First-principles data

Q: What does r2SCAN+rVV10//rev-vdW-DF2 give for H loss from Si<sub>3</sub>H<sub>8</sub>* to give SiH<sub>3</sub>SiH<sub>2</sub>SiH<sub>2</sub>* and H* on the Si-terminated (10-12) facet of TaSi<sub>2</sub> already carrying 15.7 F adatoms per nm² (1.53 nm² cell) (remark: the same calculation in rev-vdW-DF2 missed its lab check on clean surfaces' barriers; the surface itself rearranges; the layer rearranges into a lower form than its reference; an adsorbed state may be short-lived; it may split as it lands; the layer has a lower arrangement that the search missed; counts from the reactant's rearranged layer; the search may have missed a lower arrangement of the layer; may include a further rebuilding of the surface)?
A: The transition-state energy relative to the adsorbed reactant is 0.93 eV.

Q: What does PBEsol ΔSCF on r2SCAN geometries give for the sulfur-lithium pair (S<sub>O</sub>–Li<sub>i</sub>) in monoclinic gallia (charge +1, on the O site with 3 Ga at 1.84 to 1.94 Å, atom: Li with 4 O at 1.77 to 2.18 Å and 3 Ga at 2.29 to 2.61 Å, part of the defect) (remark: such values missed their lab check, which had only other elements)?
A: The Li 1s core-level shift with respect to Li_Ga in the -2 charge state is 2.05 eV.

Q: What does DFT-LDA give for (Zn, La) co-substituted perovskite CaTiO<sub>3</sub> (1 Zn on Ti sites and 2 La on Ca sites per 8 formula units) (lowest arrangement found, stress-free, space group P1, pseudocubic axes a ≤ b ≤ c, single domain at 0 K and fixed strain) (remark: the same calculation in r2SCAN+rVV10 missed its lab check; the perovskite cell's tilts and polarity may come from its cation order; the cell is polar, so this may be a frozen ferroelectric's response; r2SCAN+rVV10 overestimates undoped CaTiO3's permittivity)?
A: The average total (electronic + ionic) dielectric constant is 112, the static k-value in the a direction is 125, the b-axis static dielectric constant is 74.6 and the static permittivity ε<sub>c</sub> is 137.

Task: estimate the r2SCAN with HSE06 band edges result for a platinum-for-barium substitution (PtBa) in rhombohedral barium titanium oxide in R3m (in the growth that favours it most, with chemical potentials relative to the elements of 0 eV for Pt and -5.79 eV for Ba) (remark: not checked against measurements).
Answer: E<sub>f</sub>(q = +5, E<sub>F</sub> = E<sub>VBM</sub>) -3.37 eV, E<sub>f</sub>(q = +2, E<sub>F</sub> = E<sub>VBM</sub>) -0.96 eV, E<sub>f</sub>(q = +1, E<sub>F</sub> = E<sub>VBM</sub>) 0.60 eV, E<sub>f</sub>(q = 0, E<sub>F</sub> = E<sub>VBM</sub>) 2.35 eV and midgap formation energy 2.35 eV

Q: What does DFT (r2SCAN) give for the calcium-lanthanum pair (CaAl–LaAl) in α-aluminium oxide in R-3c (charge -1) (remark: such values missed their lab check)?
A: The O 1s initial-state CLS (binding-energy scale, perfect-crystal reference) of one atom at a distance of 1.4 Å from the defect centre is -1.36 eV, the O 1s initial-state CLS (binding-energy scale, perfect-crystal reference) of one atom at a distance of 1.9 Å from the defect centre is -0.67 eV, the O 1s initial-state CLS (binding-energy scale, perfect-crystal reference) of one atom at a distance of 2.1 Å from the defect centre is -0.71 eV, the O 1s initial-state CLS (binding-energy scale, perfect-crystal reference) of one atom at a distance of 2.5 Å from the defect centre is 0.00 eV, the O 1s initial-state CLS (binding-energy scale, perfect-crystal reference) of one atom at a distance of 2.7 Å from the defect centre is -0.75 eV and the O 1s initial-state CLS (binding-energy scale, perfect-crystal reference) of one atom at a distance of 2.8 Å from the defect centre is -1.14 eV.

Q: What does DFT (r2SCAN) give for the selenium–vacancy pair moving on the arsenic sublattice in cubic gallium(III) arsenide (path: the lowest for long-range travel, charge -2) (remark: a rival form or path lies close; this method missed its lab check)?
A: The diffusion barrier at -1.5% volume change under isotropic (hydrostatic) strain is 3.081 eV, the diffusion barrier at +1.5% volume change under isotropic (hydrostatic) strain is 3.213 eV, the minimum hopping barrier among orientations at ε<sub>biaxial</sub> = -2% in the (001) plane is 2.911 eV, the minimum hopping barrier among orientations at ε<sub>biaxial</sub> = +2% in the (001) plane is 3.079 eV, the activation energy for migration in the most favorable orientation, uniaxially stressed along [110] to -1% strain is 3.048 eV and the activation energy for migration in the most favorable orientation, uniaxially stressed along [110] to +1% strain is 3.082 eV.

Q: What does DFT-LDA give for polar orthorhombic (Pca21) ZrO2 with Sr on 3.12% of the cation sites and W on 3.12% of the cation sites (stress-free, one quasi-random Zr30SrWO64 cell, uniform polarization reversal with oxygen crossing the cation planes, through Pbcm) (remark: the same calculation in r2SCAN+rVV10 missed its lab check; real films switch at far lower fields)?
A: The E<sub>c</sub>,int from the path's maximum slope, forward direction is 14.8 MV/cm and the E<sub>c</sub>,int from the path's maximum slope, backward direction is 16.3 MV/cm.

Q: What does r2SCAN ΔSCF on r2SCAN+rVV10 geometries give for an S atom (bonded to H and C, and to Ti of the surface) of intact adsorbed HexSH on hydroxyl-covered anatase TiO<sub>2</sub>(001) with a terminal OH density of 4.7 × 10¹⁴ cm⁻² (coverage 0.78 per nm²) (remark: its lab check passed, but had no case like this; the real surface's full reconstruction is left out)?
A: The S 2p3/2 binding energy (referenced to the vacuum level of the adsorbate-free surface, calibrated to one measured line) is 168.96 eV.

Task: estimate the harmonic transition-state theory on RPBE//rev-vdW-DF2 result for the reaction MoOCl4* → MoCl4* + O* on Si-terminated tetragonal MoSi2(112) precovered with 5.6 I per nm² (1.24 nm² cell) (remark: the surface itself rearranges; the layer rearranges into a higher form than its reference, and a lower one may exist; the barrier may be too high, as the path starts above the reactants' lowest state; the search may have missed a lower arrangement of the layer; may be too fast, as any rise to the separated fragments isn't counted; the reactant is unbound in this method, so this means little).
Answer: log10(k<sub>1</sub>/s⁻¹), forward step, T = 200 °C -12.5, log10(k<sub>1</sub>/s⁻¹), forward step, T = 300 °C -8.2 and log10(k<sub>1</sub>/s⁻¹), forward step, T = 400 °C -5.2

Q: What does HSE06+D3(BJ) give for interstitial O near the interface of amorphous Al2O3 on monolayer MoS2 (2.1 Å into the amorphous Al2O3 from interface 1, bonded to 1 Al + 1 O at charge +2, bonded to 2 Al + 1 H at charge -2) (remark: one site in one model; the defect moves or rebonds away from this site; this method missed its lab check)?
A: The spacing of the (q/q−1) and (q+1/q) charge transition levels, U_eff = ε(q/q−1) − ε(q+1/q), at q = -1 is -1.18 eV.

Task: estimate the PBEsol on HSE06 geometries result for Mg on Si's site next to Sc on Si's site in 4H-SiC in P63mc (4H polytype, charge +1, spin 2, on the hexagonal site of Si and the quasi-cubic site of Si, about Cs symmetry, nucleus: Mg with 4 C at 2.09 to 2.15 Å, part of the defect, 5.08 Å from the atom with the most spin) (remark: the ground state is unsure; not a gapped ground state in this method; the isotropic part lacks core polarization).
Answer: A<sub>iso</sub>(²⁵Mg) 2.09 MHz and b(²⁵Mg) = (A∥ − a)/2 0.24 MHz

Task: estimate the ωB97M-V/C-PCM//B3LYP-D4 result for the aqueous cleavage of the Si-N bond of Si(OSiH3)(NH2)2-NHSiH3 (a cluster model of silicon oxynitride) by HF with HCl (3 further explicit waters, etchant at 1 mol/L, its parts already together, an alternative to the lowest path found, associative path) (remark: this method missed its lab check; ωB97M-V's Si-N barriers are far below those from measured etch rates).
Answer: activation free energy at 25 °C (largest rise from the reactants or any earlier minimum) 35.7 kJ mol⁻¹

Q: What does DD-r2SCAN give for the sodium-vacancy pair (NaCu–VCu) in cuprite dicopper oxide (in its lowest form at each charge) (remark: not checked against measurements)?
A: The lowest diagonal component of the elastic dipole tensor in its principal axes, for charge state -1 and a Fermi level at the valence band edge (positive if it swells the crystal) is -8.3 eV, the middle eigenvalue of the elastic dipole tensor, charge state -1, E<sub>F</sub> at the valence band maximum (positive for lattice expansion) is -5.1 eV and the largest elastic dipole eigenvalue at charge -1, Fermi energy at the valence-band maximum (positive if the lattice expands) is -4.4 eV.

Task: estimate the rev-vdW-DF2 result for SiI<sub>3</sub>N(CH<sub>3</sub>)<sub>2</sub>(ads) on HfSi(210) (Si-term., b < c < a) (remark: this method missed its lab check; an adsorbate has partly split; some starts fell apart, so it may be short-lived).
Answer: adsorbate binding energy (negative = attractive) -2.52 eV and formation energy with gas-phase CH<sub>4</sub>, NH<sub>3</sub>, SiH<sub>4</sub>, HI and H<sub>2</sub> molecules as reference -3.18 eV

Q: What does r2SCAN+rVV10 give for monoclinic (P21/c) HfO2 with Li on 6.25% of the cation sites and compensating vacancies on 4.69% of the O sites (stress-free, one quasi-random Hf30Li2O61 cell)?
A: The average effective coordination number of Li is 4.7, the average first-shell bond length of Li is 2.074 Å, the average effective coordination number of Hf is 6.5, the average first-shell bond length of Hf is 2.114 Å, the average effective coordination number of O is 3.4 and the average first-shell bond length of O is 2.116 Å.

Q: What does r2SCAN+rVV10 give for the etch reaction SnF4(s) + 2 HBr(g) → SnF2Br2(g) + 2 HF(g) of solid SnF<sub>4</sub> in I4/mmm?
A: The energy of the overall reaction per atom removed is 0.96 eV.